Computed values

single Zn adatom at a close-packed step on the Al(100) surface / RPBE (remark: the same calculation in r2SCAN+rVV10 missed its lab check on barriers) / Ed on the upper terrace (hop mechanism): 0.465 eV / diffusion barrier for hopping along the lower step edge: 0.281 eV / descent saddle-point energy for the hop mechanism, relative to the upper-edge adsorption site: 0.477 eV / excess energy of the hop-down transition state over the terrace-hop transition state: 0.010 eV / step-descent barrier by exchange, from the upper step edge: 0.534 eV / step-edge (Ehrlich–Schwoebel) barrier for interlayer exchange, descent saddle minus terrace saddle: 0.067 eV
single hafnium adatom at an A-type step, with its square microfacet, on Ir(111) / RPBE (remark: the same calculation in r2SCAN+rVV10 missed its lab check on barriers) / Ed on the upper terrace (hop mechanism): 0.421 eV / diffusion barrier for hopping along the lower step edge: 0.647 eV / descent saddle-point energy for the hop mechanism, relative to the upper-edge adsorption site: 0.870 eV / excess energy of the hop-down transition state over the terrace-hop transition state: 0.594 eV / step-descent barrier by exchange, from the upper step edge: 0.690 eV / step-edge (Ehrlich–Schwoebel) barrier for interlayer exchange, descent saddle minus terrace saddle: 0.414 eV
single tin adatom at an A-type step, with its square microfacet, on Co(0001) / RPBE (remark: the same calculation in r2SCAN+rVV10 missed its lab check on barriers) / Ed on the upper terrace (hop mechanism): 0.032 eV / diffusion barrier for hopping along the lower step edge: 0.222 eV / descent saddle-point energy for the hop mechanism, relative to the upper-edge adsorption site: 0.484 eV / excess energy of the hop-down transition state over the terrace-hop transition state: 0.452 eV / step-descent barrier by exchange, from the upper step edge: 0.549 eV / step-edge (Ehrlich–Schwoebel) barrier for interlayer exchange, descent saddle minus terrace saddle: 0.517 eV
a single Mn adatom at a B step (with a triangular microfacet) of Ag(111) / RPBE (remark: the same calculation in r2SCAN+rVV10 missed its lab check on barriers) / Ed on the upper terrace (hop mechanism): 0.032 eV / diffusion barrier for hopping along the lower step edge: 0.204 eV / descent saddle-point energy for the hop mechanism, relative to the upper-edge adsorption site: 0.338 eV / excess energy of the hop-down transition state over the terrace-hop transition state: 0.298 eV / step-descent barrier by exchange, from the upper step edge: 0.047 eV / step-edge (Ehrlich–Schwoebel) barrier for interlayer exchange, descent saddle minus terrace saddle: 0.006 eV
single molybdenum adatom at an A-type step, with its square microfacet, on Pt(111) / PBEsol (remark: the same calculation in r2SCAN+rVV10 missed its lab check on barriers; the adatom is metastable, as it's lower once it enters or rearranges the surface; it may sink or react before it hops; functionals disagree on its spin) / Ed on the upper terrace (hop mechanism): 0.268 eV / diffusion barrier for hopping along the lower step edge: 1.130 eV / descent saddle-point energy for the hop mechanism, relative to the upper-edge adsorption site: 1.164 eV / excess energy of the hop-down transition state over the terrace-hop transition state: 0.659 eV / step-edge (Ehrlich–Schwoebel) barrier for interlayer exchange, descent saddle minus terrace saddle: -0.363 eV
single Ru adatom at a close-packed step on the Pd(100) surface / r²SCAN+rVV10 (remark: this method missed its lab check on barriers; the adatom is metastable, as it's lower once it enters or rearranges the surface; the slab's magnetism may be an artefact) / Ed on the upper terrace (hop mechanism): 1.150 eV / diffusion barrier for hopping along the lower step edge: 0.693 eV / descent saddle-point energy for the hop mechanism, relative to the upper-edge adsorption site: 1.485 eV / excess energy of the hop-down transition state over the terrace-hop transition state: 0.484 eV / step-descent barrier by exchange, from the upper step edge: 0.490 eV / step-edge (Ehrlich–Schwoebel) barrier for interlayer exchange, descent saddle minus terrace saddle: -0.511 eV
single magnesium adatom at an A-type step, with its square microfacet, on Ti(0001) / PBEsol (remark: the same calculation in r2SCAN+rVV10 missed its lab check on barriers) / Ed on the upper terrace (hop mechanism): 0.032 eV / diffusion barrier for hopping along the lower step edge: 0.158 eV / descent saddle-point energy for the hop mechanism, relative to the upper-edge adsorption site: 0.801 eV / excess energy of the hop-down transition state over the terrace-hop transition state: 0.770 eV / step-descent barrier by exchange, from the upper step edge: 0.964 eV / step-edge (Ehrlich–Schwoebel) barrier for interlayer exchange, descent saddle minus terrace saddle: 0.932 eV
single W adatom at a close-packed step on the Nb(110) surface / PBEsol (remark: the same calculation in r2SCAN+rVV10 missed its lab check on barriers; the adatom is metastable, as it's lower once it enters or rearranges the surface) / Ed on the upper terrace (hop mechanism): 0.479 eV / diffusion barrier for hopping along the lower step edge: 0.509 eV / descent saddle-point energy for the hop mechanism, relative to the upper-edge adsorption site: 1.980 eV / excess energy of the hop-down transition state over the terrace-hop transition state: 1.270 eV / step-descent barrier by exchange, from the upper step edge: 0.096 eV / step-edge (Ehrlich–Schwoebel) barrier for interlayer exchange, descent saddle minus terrace saddle: -0.613 eV